thermal ALD of MoSi2 on the Si-terminated MoSi2(10-11) surface of the hexagonal phase, with Mo(PF3)6, SiH4 and H2 as first, second and third reactants (doses: 10 Pa for 2 s then 100 Pa for 10 s then 100 Pa for 10 s, with 5 s purges) was studied in a mean-field microkinetic model on rev-vdW-DF2 (worse than guessing on published processes) (remark: this model missed its lab check; no growth of MoSi2; that may be false, as this functional puts deposition too far uphill), where its net Mo atom uptake per ALD cycle at 400 °C equals 0.00 atoms/nm² and its net Si atom uptake per ALD cycle at 400 °C equals 0.00 atoms/nm².

Within a mean-field microkinetic model on rev-vdW-DF2 (worse than guessing on published processes), thermal-mode ALD Mo on Mo(111) (precursor: MoF6, co-reactant: HCOOH) (doses: 10 Pa for 2 s then 100 Pa for 10 s, with 5 s purges) (remark: this model missed its lab check; saturation is unsure, as dense layers rebuild the surface; etching, with solid MoO2 favoured; that may be false, as this functional puts deposition too far uphill) is found to have a net Mo atom uptake per ALD cycle at 400 °C of -7.2 atoms/nm².